Computed values

| crystal | symmetry | case | expt. | theory | remark | theoretical band gap [eV] |
|---|---|---|---|---|---|---|
| BaSrHgSb2 | Cmc21 | - | - | HISS | - | 0.77 |
| InGa4P2Sb3 | R3m, rhombohedral | at 2 GPa | - | r²SCAN+SOC | - | 0.00 |
| scandium indium aluminum nitride Sc2InAlN4 | Cmmm, orthorhombic | -1% biaxial strain in the (100) plane | - | TASK | - | 1.68 |
| LiLuPdSn | F-43m | - | - | HSE06 hybrid DFT | - | 0.45 |
| ZrSiO4 | I41/amd, tetragonal | - | band gap 6.5 eV (body-centred tetragonal, approximate) | vdW-DF-C09 | - | 4.62 |
| SnSe | P63mc | on the lattice of GeSe | unstrained SnSe (orthorhombic, Pnma): band gap 0.9 eV | TPSS | - | 0.00 |
| LiRuBi2O6 | R3 | - | - | HSE06 hybrid DFT | not the ground state; doubtful | 1.60 |
| In4N3Sb | R3m, rhombohedral | - | - | BLYP | - | 0.00 |
| Hg2BeSeTe2 | Imm2 | at 3 GPa | - | r²SCANh+SOC | - | 0.66 |
| Ni2GeO4 | Fd-3m, cubic | at 12 GPa | - | HSE12s | - | 4.82 |
| yttrium tungsten nitride YWN3 | R3c, rhombohedral | -2% uniaxial strain along [11-20] | - | rev-vdW-DF2 | - | 1.33 |
| intermetallic Zr6InGa | Pm-3, cubic | - | - | WC | - | 0.00 |
| KRbLaYTe4 | P2/m, monoclinic | -0.8% biaxial strain in the (001) plane | - | r²SCAN+SOC | - | 1.51 |
| MgCu2HfTe4 | I-42m | - | - | HSE06 hybrid DFT | - | 1.87 |
| strontium indium oxide Sr3InO | Pm-3m, cubic | - | - | HSEsol | - | 0.00 |
| Sr2ScO3Cl | P4/nmm, tetragonal | +3% uniaxial strain along [110] | - | r²SCANh | - | 5.38 |